First-principles data

Crystal	Symmetry	Functional	Result
Ca-Mg-Ag compound Ca3Mg9Ag2	Immm	DFT-r2SCAN	worst-axis ρ_0λ 14.8 ×10⁻¹⁶ Ω m²
platinum aluminum silicide Pt8Al2Si	C2/m	DFT-r2SCAN	worst-axis ρ_0λ 30.7 ×10⁻¹⁶ Ω m²
manganese platinum rhodium oxide MnPtRhO6	P-31c	DFT-r2SCAN	worst-axis ρ_0λ 59.4 ×10⁻¹⁶ Ω m²; degree of spin polarization of the current -99 %
Mg-Co-In compound MgCoIn2	Imm2	DFT-r2SCAN	worst-axis ρ_0λ 31.3 ×10⁻¹⁶ Ω m²
Pd-Ag-Au compound Pd3Ag2Au4	C2/m	DFT-r2SCAN	worst-axis ρ_0λ 15.2 ×10⁻¹⁶ Ω m²
Y5As4Te	C2/m	r2SCAN+rVV10	worst-axis ρ_0λ 40.1 ×10⁻¹⁶ Ω m²
Ba-In-Al compound BaIn2Al	Cmcm	DFT-r2SCAN	worst-axis ρ_0λ 43.2 ×10⁻¹⁶ Ω m²
ordered Sr0.5Ca0.5Au2	P6/mmm	DFT-r2SCAN	worst-axis ρ_0λ 27.8 ×10⁻¹⁶ Ω m²
La-Ni-In compound LaNi5In7	Imm2	DFT-r2SCAN	worst-axis ρ_0λ 31.0 ×10⁻¹⁶ Ω m²
Ca-Y-Ni-In compound CaYNi2In4	Amm2	DFT-r2SCAN	worst-axis ρ_0λ 19.6 ×10⁻¹⁶ Ω m²
Ti-Mn-Ga compound Ti5Mn4Ga	P4/mmm	DFT-r2SCAN	worst-axis ρ_0λ 39.6 ×10⁻¹⁶ Ω m²; degree of spin polarization of the current -19 %
Gd-Co-Ga compound GdCo3Ga2	P6/mmm	DFT-r2SCAN	worst-axis ρ_0λ 30.4 ×10⁻¹⁶ Ω m²; degree of spin polarization of the current -48 %
Mo-Fe-Ni compound MoFeNi	C2/m	DFT-r2SCAN	worst-axis ρ_0λ 12.8 ×10⁻¹⁶ Ω m²; degree of spin polarization of the current 33 %
lanthanum palladium antimonide La2Pd3Sb	P63/mmc	DFT-r2SCAN	worst-axis ρ_0λ 506 ×10⁻¹⁶ Ω m²
Ba-Pd-Zn compound Ba3Pd4Zn2	C2/m	DFT-r2SCAN	worst-axis ρ_0λ 34.9 ×10⁻¹⁶ Ω m²
Ca-Pt-Al compound Ca2Pt4Al3	Cmce	DFT-r2SCAN	worst-axis ρ_0λ 21.7 ×10⁻¹⁶ Ω m²
Ir-Zn-Ga compound IrZnGa4	I4/mcm	DFT-r2SCAN	worst-axis ρ_0λ 14.7 ×10⁻¹⁶ Ω m²
Ti-Pd-Al compound Ti3Pd12Al	P4/mmm	DFT-r2SCAN	worst-axis ρ_0λ 108 ×10⁻¹⁶ Ω m²
Ba3RhIn	C2/m	DFT-r2SCAN	worst-axis ρ_0λ 85.5 ×10⁻¹⁶ Ω m²
Ag2RuO4	C2/m	DFT-r2SCAN	worst-axis ρ_0λ 76.4 ×10⁻¹⁶ Ω m²
lanthanum scandium copper silicide LaScCu2Si2	P-3m1	DFT-r2SCAN	worst-axis ρ_0λ 45.4 ×10⁻¹⁶ Ω m²
gold germanide Au3Ge2	Cmcm	DFT-r2SCAN	worst-axis ρ_0λ 20.5 ×10⁻¹⁶ Ω m²
Ba2Ca3Al5Si5	P-6m2	DFT-r2SCAN	worst-axis ρ_0λ 66.8 ×10⁻¹⁶ Ω m²
Sr-Au-Zn-Al compound Sr2Au4Zn3Al	P-4m2	DFT-r2SCAN	worst-axis ρ_0λ 30.7 ×10⁻¹⁶ Ω m²
Hf-Pd-Pt compound HfPd3Pt4	Immm	DFT-r2SCAN	worst-axis ρ_0λ 22.3 ×10⁻¹⁶ Ω m²
La-Au-In-Al compound LaAu4InAl2	R-3m	DFT-r2SCAN	worst-axis ρ_0λ 40.3 ×10⁻¹⁶ Ω m²
Ag-Au-Zn compound AgAuZn4	C2/m	DFT-r2SCAN	worst-axis ρ_0λ 14.6 ×10⁻¹⁶ Ω m²
La4Sb2AsS	P2/m	r2SCAN+rVV10	worst-axis ρ_0λ 33.1 ×10⁻¹⁶ Ω m²
vanadium antimonide V5Sb4	I4/m	DFT-r2SCAN	worst-axis ρ_0λ 177 ×10⁻¹⁶ Ω m²; degree of spin polarization of the current -39 %
yttrium rhodium germanide Y2Rh3Ge5	Ibam	DFT-r2SCAN	worst-axis ρ_0λ 32.8 ×10⁻¹⁶ Ω m²; degree of spin polarization of the current 3 %
Ba2Au4Ge3Sb	P-4m2	DFT-r2SCAN	worst-axis ρ_0λ 41.8 ×10⁻¹⁶ Ω m²
Zr4SnSbN2	P-6m2	DFT-r2SCAN	worst-axis ρ_0λ 30.6 ×10⁻¹⁶ Ω m²